DFT results

Compound; Space group; System; Theory; Band gap used in the calculation (HSE06 with spin-orbit coupling) [eV]
In3AsSe6; P-1; -; r2SCAN's bands fitted to HSE06's (with spin-orbit coupling); 1.40
rhombohedral CdGaPS; R3m, no. 160; -; r2SCAN's bands fitted to HSE06's (with spin-orbit coupling); 2.30
chalcopyrite MgSnP2; -; temperature: 900, bands: hse06, carriers: electrons, doping: 19; r2SCAN's bands fitted to HSE06's (with spin-orbit coupling); 2.09
tetragonal Al2BiAs; I-42d, no. 122; -; r2SCAN's bands fitted to HSE06's (with spin-orbit coupling); 1.14
rhombohedral BiSb3Te6; R3m, no. 160; -; r2SCAN's bands fitted to HSE06's (with spin-orbit coupling); 0.07
tetragonal ordered Mg0.2Zn0.8Te; I-4, no. 82; temperature: 600, bands: hse06, carriers: electrons, doping: 19; r2SCAN's bands fitted to HSE06's (with spin-orbit coupling); 2.19
rhombohedral Zn3Al2Se6; R3, no. 146; -; r2SCAN's bands fitted to HSE06's (with spin-orbit coupling); 2.71
monoclinic FeSbSe; P21/c, no. 14; -; r2SCAN's bands fitted to HSE06's (with spin-orbit coupling); 1.14